Compound & Symmetry & Case & Theory & Remark & Result \\
\hline
UHg2 (11-20) surface & P6/mmm & d_slab = 12.7 Å & DFT (PBEsol) & - & ⟨d_NN⟩ 2.925 Å; film thickness (nucleus to nucleus) 10.47 Å; minimum nearest-neighbour distance 2.872 Å \\
HfTi2VN4 & P4mm & oxygen dopant on a nitrogen site (next to 1 Hf and 5 Ti), 1 in every 16 substituted & HSE06 hybrid DFT & - & DOS within ~0.4 eV of E_F 0.328 states/eV per atom \\
PbCd2Hg2Se5 & P1 & neutral Cd vacancy (site 1 of 2), 30-atom cell & B3PW91 & - & calculated largest gap near E_F 1.102 eV \\
Cd4ZnSTe4 & R3m & - & DFT-LDA & - & calculated electronic band gap 0.2 eV \\
ordered Sc3Hf0.5Zr0.5 & Pmm2 & - & DFT-LDA & doubtful: it includes the strain energy of another functional's geometry & energy of mixing ΔE_mix (reference states: Sc3Zr and Sc3Hf, both in space group Pmmn) 0.423 meV atom⁻¹ \\
ordered Sc0.5In0.5N & P3m1 & - & HSE06 hybrid DFT & - & calculated direct gap E_g,dir 2.182 eV \\
Zr4AsSe2S3 & C2/m & - & r²SCAN+D3(BJ)-ATM & doubtful: it includes the strain energy of another functional's geometry & energy of mixing ΔE_mix (reference states: Zr4AsSe5 and Zr4AsS5, both in space group C2/m) -11.67 meV atom⁻¹ \\
W2MoVO8 (010) surface & Cmm2 & d_slab = 3.4 Å & r2SCAN meta-GGA & doubtful & DOS within ~0.2 eV of E_F 0.487 states/eV per atom; degree of spin polarisation around E_F -22.73 %; largest single-site spin moment (m_max) 1.979 Bohr magnetons \\